First-principles data

Compound & Case & Theory & Remark & Isotropic component of the ¹⁷⁷Hf hyperfine tensor [MHz] & ¹⁷⁷Hf anisotropic hyperfine parameter b (A∥ = a + 2b) [MHz] \\
\hline
baddeleyite-type HfO$_{2}$ & $\mathrm{C_{O}}$-$\mathrm{Nb_{Hf}}$ associate, charge -2, spin 1/2, on the O site with 4 Hf at a mean 2.20 Å, about C1 symmetry, nucleus: Hf with 6 O at 2.06 to 2.27 Å and 1 C at 2.20 Å, 3.43 Å from the atom with the most spin & DD-PBE0 on HSE06 geometries & hardly checked against measurements for such a metal; the isotropic part lacks core polarization & 14.8 & -0.59 \\